Calculations on tetragonal Sc4Zr (I4/m) with HISS yield a D(E) averaged from about 0.2 eV below to about 0.2 eV above E_F of 0.841 states/eV per atom.
With r2SCAN meta-GGA, we obtain for orthorhombic BaSi2 (Pnma) (+1.6% biaxial strain in the (010) plane, other dimensions held) (remark: doubtful) an average ε_∞ of 9.824 and a long-wavelength index of refraction (isotropic average) of 3.134.
With HSE06 hybrid DFT, we obtain for tetragonal Ga3Ru2 (I4/mmm) (on the lattice of Ru2Al3) a calculated band gap of 0.00 eV.
Calculations on cubic OZr4 (Pm-3m) with rev-vdW-DF2 yield an E_form of -1.21 eV/atom.
Calculations on monoclinic Al5Ti2 (C2/m) with GGA-PBEsol yield a mean atomic volume of 15.8 A^3/atom.
Calculations on CdAlPSe (R3m) with M06-2X yield a calculated minimum direct energy gap of 4.646 eV.
Calculations on tetragonal ordered In0.8Al0.2Sb (I-4m2) with r2SCAN meta-GGA yield a m_e* of 0.03 mₑ.
Calculations on ZrRhNiGa (F-43m) with HSE06 hybrid DFT yield a calculated band gap of 0.00 eV.